First-principles data

crystal & space group & system & method & remark & result \\
\hline
one Cr atom on free-standing pristine graphene, at 6% biaxial tension & - & - & RPBE on r2SCAN+rVV10 geometries & not checked against measurements; assumes that the spin changes freely & out-of-plane migration barrier through the layer from the landing site 3.60 eV \\
the reaction CH3OH* → CH2OH* + H* on Ni(111) & - & - & harmonic transition-state theory on r2SCAN+rVV10//rev-vdW-DF2 & the same calculation in rev-vdW-DF2 missed its lab check on barriers & log10(k$_{1}$/s⁻¹), forward step, T = 200 °C 3.8; log10(k$_{1}$/s⁻¹), forward step, T = 300 °C 5.4; log10(k$_{1}$/s⁻¹), forward step, T = 400 °C 6.5; log10 of the reverse rate coefficient in s⁻¹ per surface site at 300 °C, for unit coverages of the reacting species 5.4; log10 of the reaction probability per incident gas molecule at 300 °C -4.4 \\
the reaction CH2C* → CHC* + H* on Pt(111) & - & - & RPBE//rev-vdW-DF2 & - & energy barrier for the surface reaction from the adsorbed initial state 1.62 eV \\
reaction SiBr* → Br* + Si* on Mo/Si-terminated tetragonal MoSi2(110) & - & - & harmonic transition-state theory on RPBE//rev-vdW-DF2 & - & log10(k$_{1}$/s⁻¹), forward step, T = 200 °C 11.8; log10(k$_{1}$/s⁻¹), forward step, T = 300 °C 11.9; log10(k$_{1}$/s⁻¹), forward step, T = 400 °C 12.0; log10 of the reverse rate coefficient in s⁻¹ per surface site at 300 °C, for unit coverages of the reacting species 8.2 \\
gas-phase reaction SiMe3(NHSiMe3) → SiMe2(NHSiMe3) + Me & - & - & ωB97M-V//PBE0-D3(BJ) & - & DH_298 (bond dissociation enthalpy) 394.5 kJ/mol; ΔG$_{r}$ at 298 K and 1 bar 344 kJ/mol; ΔG$_{r}$ at 500 K and 1 bar 309 kJ/mol; ΔG$_{r}$ at 700 K and 1 bar 275 kJ/mol \\
wurtzite-type GaN with strontium substituted on 8.33% and zirconium on 8.33% of the cation sites & - & fully relaxed, single Ga$_{40}$Sr$_{4}$Zr$_{4}$N$_{48}$ SQS & PBEsol & the same calculation in HSE06 missed its lab check & calculated bandgap (counting any defect levels) 1.4 eV \\
Li4RhH4 & I4/m & r2SCAN structure & LAK + Boltzmann transport with a constant relaxation time & the same calculation in r2SCAN missed its lab check on Hall coefficients for a constant mean free path; a component's sign depends on the scattering that is assumed & weak-field ordinary Hall coefficient at 295 K with the magnetic field along the a axis 0.405 ×10⁻¹⁰ m³/C; normal Hall coefficient at 295 K in a weak magnetic field parallel to c (negative for n-type conduction) -7.97 ×10⁻¹⁰ m³/C; ordinary Hall effect (OHE) coefficient averaged over orientations at 295 K (weak field, negative for electrons) -2.39 ×10⁻¹⁰ m³/C \\
hydroxylated α-Al$_{2}$O$_{3}$(0001) termination with 15.3 μ-OH/nm² & - & Cl atom (in Cl2Hf; bonded to Hf) of the adsorbed product of the step O-H* + O-HfCl3* → (O)2HfCl2* + HCl (earlier: HfCl4 binds at O-H and loses Cl as HCl), surface coverage 0.73 nm⁻² & r2SCAN+rVV10 & the product may have lower forms & length of the Cl–Hf bond 2.41 Å; z − z(top heavy atom of the adsorbate-free surface) 3.0 Å \\
gallium nitride & - & complex of a P-on-N substitution and a N vacancy, charge 0, spin 1/2, about Cs symmetry, nucleus: Ga with 2 N at 1.96 Å, 1 P at 2.26 Å and 1 Ga at 2.65 Å, 3.15 Å from the atom with the most spin & PBEsol on HSE06 geometries & - & ⁶⁹Ga quadrupolar coupling constant C$_{Q}$ 14.8 MHz; spin-up minus spin-down electron count in the atom's Voronoi cell 0.132 electrons \\
N on O's site in amorphous In-Ga-Zn oxide (In:Ga:Zn = 1:1:2) & - & at an O site originally bonded to Ga at 1.80 Å, Ga at 1.88 Å, Zn at 1.96 Å & r²SCAN & a learned potential made the glass; not checked against measurements, and a related check on crystals missed; one site in one model & O vacancy filling energy relative to ½N$_{2}$ (q = 0 empty, q = -1 filled, E$_{F}$ at the CBM, negative if exothermic) -0.33 eV; O vacancy filling energy relative to ½N$_{2}$ (q = +2 empty, q = -1 filled, E$_{F}$ at the CBM, negative if exothermic) -0.13 eV \\
V$_{3}$Co & Pm$\bar{3}$n & r²SCAN geometry & LAK + Boltzmann transport with a constant relaxation time & the same calculation in r2SCAN missed its lab check on Hall coefficients for a constant mean free path & ordinary low-field Hall coefficient R$_{H}$ at 295 K (negative for electrons) 1.36 ×10⁻¹⁰ m³/C \\
a-In–Ga–Zn–O with cation ratio In:Ga:Zn = 2:1:1 & - & O atom (bonded to 3 In; 3.36 Å from the defect) at interstitial H (charge +1; as a hydroxyl; nearest metals In at 2.6 Å, Ga at 2.6 Å, In at 2.6 Å, Ga at 2.6 Å and In at 2.9 Å) & r²SCAN & not checked against measurements; a learned potential made the glass; includes a lasting rearrangement of the glass; without the cell's charged background, about 0.2 eV higher per unit of positive charge; with the core hole its sign may differ & initial-state O 1s binding energy relative to the average for oxygen in the defect-free film -0.27 eV; O 1s binding energy shift in the initial-state approximation, relative to the same atom without the defect 0.10 eV \\
indium zinc oxide (amorphous, 1 In per 3 Zn) & - & O atom (of a hydroxyl; neighbours Zn at 1.97 Å (which has 5 O), In at 2.10 Å (6 O); H at 1.011 Å; 1.01 Å from the defect) at interstitial H (charge +1; as a hydroxyl; nearest metals Zn at 2.3 Å, In at 2.5 Å, Zn at 2.7 Å, Zn at 2.7 Å and Zn at 2.8 Å), smeared by 1 eV, energy axis anchored to the peak position measured for ZnO & LAK with a full core hole on r2SCAN geometries & such values missed their lab check; a learned potential made the glass; includes a lasting rearrangement of the glass & O K-edge onset energy (σ = 0.25 Mb) 533.10 eV; centre of gravity of the oxygen K-edge X-ray absorption spectrum over 528–548 eV 539.56 eV; E$_{peak}$ of the O K-edge absorption (single peak) 539.3 eV \\
otherwise H-covered Si(110) & - & reaction GeH3SiH3(g) → GeH2SiH3* + H* (dissociative adsorption) at two bonded surface atoms (bare Si and bare Si), 1.25 nm² cell & rev-vdW-DF2//r2SCAN+rVV10 & not checked against measurements & adsorption energy prior to reaction (negative values indicate binding) -0.55 eV; reaction energy relative to the separated reactants -2.38 eV \\
a-In-Ga-Zn-O (In:Ga:Zn = 4:2:3) containing an H_i defect & - & q = -1, hydroxyl site: O coordinated by In (2.19 Å), In (2.19 Å), next O 1.93 Å away from H & r²SCAN & a learned potential made the glass; this method's wavenumbers just missed their lab check & harmonic O-H stretching frequency 3520 cm-1; d_O-H 0.975 Å; Bader charge of H 0.57 e \\
Si(OSiH$_{3}$)(OH)F–OSiH$_{3}$ + H$_{3}$O⁺(aq) (Si–O acid hydrolysis, SiO$_{2}$ cluster model) & - & 3 extra explicit H2O, [etchant] = 1 M, associative pathway & ωB97M-V/C-PCM//B3LYP-D4 & this method missed its lab check; probably too high, as the hydronium must stay beside the bond & Gibbs energy change ΔG for forming the prereaction complex from the separated reactants at 25 °C 41.9 kJ/mol; Gibbs free energy of the first transition state (Si-O bond formation) relative to the separated reactants at 25 °C 72.2 kJ/mol; ΔG of the first intermediate (adduct) vs. separated reactants at 25 °C 79.4 kJ/mol; Gibbs free energy of TS2 (2 H transfers) relative to the separated reactants at 25 °C 92.6 kJ/mol; ΔG(IM2) relative to isolated reactants (adduct, T = 25 °C) 88.5 kJ/mol; Gibbs free energy of TS3 (Si-O bond cleavage) relative to the separated reactants at 25 °C 86.3 kJ/mol \\
clean m-ZrO$_{2}$($\bar{1}$11) & - & surface O atom (bonded to 3 Zr, and to Hf of the adsorbate; 0.4 Å below the adsorbate-free surface's top heavy atom) beside intact adsorbed HfCl4, surface coverage 0.75 nm⁻² & PBEsol ΔSCF on r2SCAN+rVV10 geometries & its lab check passed, but had no case like this; partly dissociated, with a bond stretched by over 18% & O 1s binding energy (referenced to the vacuum level of the adsorbate-free surface, calibrated to one measured line) 535.54 eV; XPS chemical shift of O 1s from the substrate component 0.20 eV \\
isolated neutral Sr–Pt atom pair & - & energy: CM frame, scattering: classical, potential: repulsive part, state: lowest found & scalar-relativistic r2SCAN & not checked against measurements & transport cross-section σ$_{tr}$ at E = 100 eV 4.97 Å²; transport cross-section σ$_{tr}$ at E = 300 eV 3.31 Å²; transport cross-section σ$_{tr}$ at E = 1000 eV 1.93 Å²; transport cross-section σ$_{tr}$ at E = 3000 eV 1.07 Å² \\
a-SiBCN (8 at.% H, Si$_{28}$B$_{24}$N$_{54}$C$_{8}$H$_{10}$ supercell) & - & reaction Si-N + NH3 → Si-NH2 + H-N of one molecule with one Si-N bond, attack at the Si of one SiN4 unit, 1.75 Å bond taken as typical, leaving N shared by 3 Si at 99° and 125° to this bond & r2SCAN+rVV10 & the glass is a bond-switching model; this glass's gap and easiest reactions may be those of defects & ΔZPE of the pre-reaction complex (vs. free molecule + bare glass) 0.05 eV \\
WS$_{2}$ monolayer & - & recoil ejection of S from the surface, primary knock-on atom S in the topmost position, 3 S–W bonds to the slab, directed along the normal toward vacuum, 1.39 nm² cell, 0 K & PBEsol on r2SCAN geometries & not checked against measurements & energy to remove a neutral S atom to infinity without relaxation 6.84 eV \\
aluminum- and cerium-doped Pca2_1 ZrO$_{2}$ with the two dopants on 6.25% and 3.12% of the cation sites respectively and 1.56% of the O sites vacant for charge compensation & - & unstressed, one Zr$_{29}$Al$_{2}$CeO$_{63}$ special quasi-random structure, single-domain, long axis labelled 1, positive 3 along the polarization relative to the fluorite parent phase & r2SCAN+rVV10 & not checked against measurements & piezoelectric stress coefficient e$_{33}$ -1.80 C m⁻²; piezoelectric stress coefficient e$_{31}$ -1.34 C m⁻²; piezoelectric stress coefficient e$_{32}$ -1.82 C m⁻²; piezoelectric stress coefficient e$_{15}$ -0.13 C m⁻²; piezoelectric stress coefficient e$_{24}$ 0.85 C m⁻² \\
aqueous-phase reaction of F⁻ with SiH$_{2}$(SiH$_{3}$)-SiH$_{3}$ (Si cluster model) that breaks the Si-Si bond & - & 3 extra explicit H2O, [etchant] = 1 M, associative pathway & PBE0-D3(BJ)/SMD//B3LYP-D4 & this method missed its lab check; no saddle was found, so a constrained structure stands in for it & Gibbs energy change from the separated reactants to transition state 2 (Si–Si bond scission) at 25 °C 107.7 kJ/mol \\
Ca$_{4}$Hf$_{3}$O$_{10}$ & P2$_{1}$/c & - & DD-PBE0 on r2SCAN+rVV10 geometries & the Ruddlesden-Popper cell can't hold tilts that may lower it & calculated bandgap 6.9 eV \\
ion-pair production in the gas phase (e + SOCl$_{2}$ → SOCl⁺ + Cl⁻ + e) & - & - & B2GP-PLYP-D3(BJ)//ωB97X-D3(BJ) & not checked against measurements & 0 K thermochemical limit for the reaction 8.09 eV \\
Cu3Au-type VIr$_{3}$ & - & - & r2SCAN with spin–orbit coupling + Boltzmann transport & the same calculation in r2SCAN missed its lab check & phonon-limited electron mean free path at 295 K, calculated as ρλ divided by the phonon-limited resistivity 8.90 nm; current-weighted electron mean free path at 295 K 10.2 nm \\
α-silicon nitride & - & Li interstitial defect & DD-RSH-CAM & - & r$_{min}$(Li–N), charge state q = +1 2.21 Å \\
zinc oxide & - & complex of a Si-on-Zn substitution and a Zn vacancy, charge +2, spin 1, about Cs symmetry, nucleus: O with 3 Zn at 2.00 to 2.01 Å, with the most spin, mean of 2 alike & HSE06 & - & site-projected net spin of p character (PAW sphere) 0.683 electrons \\
F on O's site in amorphous In-Ga oxide (In:Ga = 2:1) & - & mean over 6 sites with 2 In + 1 Ga around the defect's anion, Fermi level at the conduction band minimum, against ½F2 and ½O2 & HSE06 & a learned potential made the glass; not checked against measurements & E$_{form}$, charge state +1 -1.00 eV \\
surface-hydroxylated bixbyite-structured In$_{2}$O$_{3}$(111) bearing 3.4 bridge-bonded OH per nm² & - & N atom (in C9H24HfN3; bonded to 2 C and Hf) of the adsorbed product of the step O-H* + Hf(NEtMe)4 → O-Hf(NEtMe)3* + HNEtMe, surface coverage 0.56 nm⁻² & PBEsol ΔSCF on r2SCAN+rVV10 geometries & its lab check passed, but had no case like this; the product may have lower forms & N 1s binding energy (referenced to the vacuum level of the adsorbate-free surface, calibrated to one measured line) 401.62 eV \\
saddle-point configuration for an inward O hop at the Pd(111) surface & - & oxygen coverage 1.7 nm⁻², connecting the most favorable sites at most 2.15 Å and 2.15–4.3 Å beneath the surface & rev-vdW-DF2 & - & wavenumber ν̃ of the lower of two localised O modes across the path in a static lattice 615 cm-1; O local vibrational mode (LVM) frequency, higher of two normal to the migration path, host frozen 616 cm-1 \\
wurtzite-type AlN with magnesium substituted on 8.33% and titanium on 8.33% of the cation sites & - & (0001)-oriented film at 0% biaxial strain, single Al$_{40}$Mg$_{4}$Ti$_{4}$N$_{48}$ special quasirandom structure & PBEsol & not checked against measurements & lattice parameter a 3.156 Å; lattice constant c 4.983 Å \\
gas-phase dissociative ionization e⁻ + AuCl(CNMe) → AuCl⁺ + CNMe + 2 e⁻ & - & CNMe: methyl isocyanide & B2GP-PLYP-D3(BJ)//ωB97X-D3(BJ) & not checked against measurements & 0 K thermochemical limit for the reaction 13.36 eV \\